Simulation summary

We ran ωB97M-V/SMD//B3LYP-D4 with 12 explicit outer waters plus a DLPNO-CCSD(T) correction found without them on the aqueous-phase complexation reaction TaO(OH)3(H2O)2 + C3H6O3 ⇌ Ta(C3H4O3)(OH)3(H2O) + 2 H2O (ligand, in any protonation state: L-lactate) (remark: not checked against measurements, and ωB97M-V/SMD's mean absolute error on binding constants is 1.8 log units) and found that its log Keq at 25 °C is 4.6.